First-principles data

Q: What does r2SCAN give for Ir_W in cubic tungstia (1 in every 8 substituted) (remark: doubtful: the moment doesn't fit the electron count, so bands are partly filled on this k-mesh)?
A: The calculated energy separation between the highest filled and lowest empty states is 0.000 eV.

Q: What does r2SCAN give for Sn substituting for In (next to 4 As) in In4As3Sb (Pmm2) (1 in 16)?
A: The calculated energy separation between the highest filled and lowest empty states is 0.000 eV.

Q: What does rVV10 give for Ag_Hg (site 2 of 2) in orthorhombic Hg3BeTe4 (#38) (1 in every 12 substituted)?
A: The calculated energy separation between the highest filled and lowest empty states is 0.000 eV.

Task: estimate the DD-r2SCANH result for Au_Zr in K2NiF4-type ZrBa2O4 (1 in every 5 substituted).
Answer: calculated energy separation between the highest filled and lowest empty states 2.645 eV, net magnetic moment of the simulation cell (spin only) 1 Bohr magnetons and maximum atom-resolved spin moment 0.434 Bohr magnetons